Crystal  Symmetry  Case  Functional  Lowest optical phonon frequency at Γ (imaginary shown as negative) [cm⁻¹]
La2CoCuGe2  P-6m2  -  PET-OMat-S (machine-learned potential)  71.42
Ru9Co  P-6m2  -  PET-OMat-S (machine-learned potential)  52.24
AsAl3N3Sb  Cm  -  MACE-MPA-0 (machine-learned potential)  61.17
Nb5Mn3  P4/mmm  -  PET-OMat-S (machine-learned potential)  65.26
Rh2CoPtAl4  R-3m  -  DFT (PBEsol)  122.7
C6H2F4O2  P2_1/c  +3% biaxial strain in the (010) plane  rVV10  46.20
ScTaCo  P4/nbm  -  DFT (PBEsol)  51.40
NaCdI3  R-3  -  MACE-MPA-0 (machine-learned potential)  34.52
SrInAlF6  P312  -  DFT (PBEsol)  -31.22
CoRhPtNi  Pmmm  -  SevenNet-0 (machine-learned potential)  121.1
TaW2BC  Pmc2_1  -  MACE-MPA-0 (machine-learned potential)  46.23
LuZr4TiGe4  P4/m  -  DFT (PBEsol)  85.21
La4PTe2Se  P2/m  -  DFT (PBEsol)  63.68
MnRh5Ga6  Immm  -  PET-OMat-S (machine-learned potential)  95.47
SrMoSe3  Pm-3m  -  DFT (PBEsol)  -78.47
Ce3Pt4Ge2Si2  Immm  -  PET-OMat-S (machine-learned potential)  24.37
Na2PdI6  R-3  -  r2SCAN+D3(BJ)  35.02
GdBi2O4Cl  P4/mmm  -1% biaxial strain in the (001) plane  HSE06 hybrid DFT  58.01
Ba2SnGeO6  P4/mmm  -  SevenNet-l3i5 (machine-learned potential)  -118.7
W2CoPt2Ni  P4mm  -  MACE-MPA-0 (machine-learned potential)  70.67
C4H6O2Te2  P-1  -  rVV10  38.49
Pu2O2S  P-3m1  +2.4% uniaxial strain along [0001], other dimensions held  DFT (PBEsol)  77.37
Cd2Zn5S7  R3m  -  Stillinger-Weber (force field)  33.48
Pd2CoIn  P4/mmm  -  DFT (PBEsol)  120.2